{"compound": "Ca3Ag8BeV16O48", "space_group": "P1", "method": "r²SCANh", "ρ_calc [g/cc]": 4.00, "E_compound − E_competing phases [meV per atom]": 24}
{"compound": "ordered Mg0.125Cd0.875Te0.0625S0.9375", "space_group": "P4/mmm", "method": "r²SCAN", "ρ_calc [g/cc]": 5.64, "E_compound − E_competing phases [meV per atom]": 103, "cohesive energy of the solid [eV/atom]": 2.83}
{"compound": "NaGdI4 (sodium gadolinium iodide)", "space_group": "P2/c", "method": "r²SCAN", "ρ_calc [g/cc]": 4.54, "E_compound − E_competing phases [meV per atom]": 29, "cohesive energy of the solid [eV/atom]": 3.24}
{"compound": "Tb3Au3Sb4 (terbium gold antimonide)", "space_group": "I-43d", "method": "r²SCAN", "ρ_calc [g/cc]": 10.62, "E_compound − E_competing phases [meV per atom]": -48}
{"compound": "intermetallic ZrIrBe", "space_group": "P-62m", "method": "r²SCAN", "ρ_calc [g/cc]": 11.22, "cohesive energy of the solid [eV/atom]": 6.38, "DOS at the Fermi level [per eV per atom]": 0.457}
{"compound": "Ir4Sb5Te3", "space_group": "R3", "method": "r²SCAN", "ρ_calc [g/cc]": 10.91, "E_compound − E_competing phases [meV per atom]": 50, "cohesive energy of the solid [eV/atom]": 4.42, "DOS at the Fermi level [per eV per atom]": 0.43}
{"compound": "NaNiP (sodium nickel phosphide)", "space_group": "P4/nmm", "method": "r²SCAN", "ρ_calc [g/cc]": 3.85, "cohesive energy of the solid [eV/atom]": 3.56, "DOS at the Fermi level [per eV per atom]": 0.612}
{"compound": "BiMgTaO6 (bismuth magnesium tantalum oxide)", "space_group": "P-421m", "method": "r²SCAN", "ρ_calc [g/cc]": 7.79, "E_compound − E_competing phases [meV per atom]": 41, "cohesive energy of the solid [eV/atom]": 5.47}
{"compound": "ThOsAlH2 (thorium osmium aluminum hydride)", "space_group": "P63/mmc", "method": "r²SCAN", "ρ_calc [g/cc]": 10.91, "E_compound − E_competing phases [meV per atom]": 19, "cohesive energy of the solid [eV/atom]": 4.99, "DOS at the Fermi level [per eV per atom]": 0.34}
{"compound": "MgPdS", "space_group": "F-43m", "method": "r²SCAN", "ρ_calc [g/cc]": 5.04, "E_compound − E_competing phases [meV per atom]": 642, "cohesive energy of the solid [eV/atom]": 3.40, "DOS at the Fermi level [per eV per atom]": 0.25}
{"compound": "calcium nickel nitride (CaNiN)", "space_group": "P42/mmc", "method": "r²SCAN+rVV10", "ρ_calc [g/cc]": 4.32, "cohesive energy of the solid [eV/atom]": 4.76}
{"compound": "TiVO4 (titanium vanadium oxide)", "space_group": "C2/m", "method": "r²SCAN+U+rVV10", "ρ_calc [g/cc]": 3.86, "E_compound − E_competing phases [meV per atom]": 22}
{"compound": "AgRh3V2O10 (silver rhodium vanadium oxide)", "space_group": "R-3m", "method": "r²SCAN+rVV10", "ρ_calc [g/cc]": 5.64, "E_compound − E_competing phases [meV per atom]": 162, "cohesive energy of the solid [eV/atom]": 5.14}
{"compound": "Sb4Te", "space_group": "P-3m1", "method": "r²SCAN+D4", "ρ_calc [g/cc]": 6.48, "E_compound − E_competing phases [meV per atom]": 5, "DOS at the Fermi level [per eV per atom]": 0.05}
{"compound": "Ti8SbSi15O47F", "space_group": "P1", "method": "r²SCANh", "ρ_calc [g/cc]": 3.29}
{"compound": "B19 WIr", "method": "r²SCAN", "ρ_calc [g/cc]": 20.99, "cohesive energy of the solid [eV/atom]": 7.85, "DOS at the Fermi level [per eV per atom]": 0.593}
{"compound": "CaIrB (calcium iridium boride)", "space_group": "P42/mmc", "method": "GGA-PBEsol", "ρ_calc [g/cc]": 7.83, "E_compound − E_competing phases [meV per atom]": 616, "DOS at the Fermi level [per eV per atom]": 0.36}
{"compound": "CsBaSr2Mg7Al9N16", "space_group": "P1", "method": "r²SCAN", "ρ_calc [g/cc]": 3.96, "E_compound − E_competing phases [meV per atom]": 11, "cohesive energy of the solid [eV/atom]": 4.77}
{"compound": "La2B12H", "space_group": "P4/mmm", "method": "r²SCAN", "ρ_calc [g/cc]": 4.63, "cohesive energy of the solid [eV/atom]": 6.12, "DOS at the Fermi level [per eV per atom]": 0.12}
{"compound": "BaTi2As2O", "space_group": "P4/mmm", "method": "r²SCAN", "ρ_calc [g/cc]": 5.48, "E_compound − E_competing phases [meV per atom]": -32, "cohesive energy of the solid [eV/atom]": 5.14, "DOS at the Fermi level [per eV per atom]": 0.22}
{"compound": "LiMg7Hg23BS32", "space_group": "Cm", "method": "HSEsol", "ρ_calc [g/cc]": 6.39, "E_compound − E_competing phases [meV per atom]": 36}
{"compound": "Na2P3H", "space_group": "P-1", "method": "r²SCAN", "ρ_calc [g/cc]": 1.91, "E_compound − E_competing phases [meV per atom]": 73, "cohesive energy of the solid [eV/atom]": 2.77}
{"compound": "intermetallic BaSrSn", "space_group": "Pnma", "method": "r²SCAN+rVV10", "ρ_calc [g/cc]": 4.67, "E_compound − E_competing phases [meV per atom]": -22, "cohesive energy of the solid [eV/atom]": 3.35}
{"compound": "Pa2GeO6", "space_group": "Cm", "method": "r²SCAN", "ρ_calc [g/cc]": 8.77, "E_compound − E_competing phases [meV per atom]": 100, "cohesive energy of the solid [eV/atom]": 6.94}
{"compound": "TlTaO3 (thallium tantalum oxide)", "space_group": "P4mm", "method": "r²SCAN+rVV10", "ρ_calc [g/cc]": 10.82, "E_compound − E_competing phases [meV per atom]": 72, "cohesive energy of the solid [eV/atom]": 6.29}
{"compound": "LiBe2InTe4", "space_group": "I-4", "method": "r²SCAN+rVV10", "ρ_calc [g/cc]": 5.04, "E_compound − E_competing phases [meV per atom]": 24, "cohesive energy of the solid [eV/atom]": 3.34}
{"compound": "intermetallic Fe2Co13", "space_group": "P-1", "method": "r²SCAN", "ρ_calc [g/cc]": 8.87, "E_compound − E_competing phases [meV per atom]": 54, "cohesive energy of the solid [eV/atom]": 4.72, "DOS at the Fermi level [per eV per atom]": 0.66}
{"compound": "La3Sc2Hf5N10 (lanthanum scandium hafnium nitride)", "space_group": "C2/m", "system": "NM calculation", "method": "r²SCAN", "ρ_calc [g/cc]": 9.61, "cohesive energy of the solid [eV/atom]": 6.81, "DOS at the Fermi level [per eV per atom]": 0.25}
{"compound": "KNaSr4Ti4Ta2N12", "space_group": "P4/nmm", "method": "r²SCAN", "ρ_calc [g/cc]": 5.24, "E_compound − E_competing phases [meV per atom]": 38, "cohesive energy of the solid [eV/atom]": 5.63}
{"compound": "HoIrSi (holmium iridium silicide)", "space_group": "Pnma", "method": "r²SCAN", "ρ_calc [g/cc]": 12.11, "E_compound − E_competing phases [meV per atom]": -31, "DOS at the Fermi level [per eV per atom]": 0.33}
{"compound": "Sc5As4S2", "space_group": "C2/m", "method": "r²SCAN", "ρ_calc [g/cc]": 4.18, "E_compound − E_competing phases [meV per atom]": 136, "cohesive energy of the solid [eV/atom]": 5.00, "DOS at the Fermi level [per eV per atom]": 0.36}
{"compound": "2H-SiC", "space_group": "P63mc", "method": "r²SCAN", "ρ_calc [g/cc]": 3.22, "E_compound − E_competing phases [meV per atom]": -290, "cohesive energy of the solid [eV/atom]": 6.43, "measured": "density = 3.2 g/cm³ (2H wurtzite, single crystal, X-ray density, X-ray diffraction); SiC (phase not stated): cohesive energy = 295 kcal/mol"}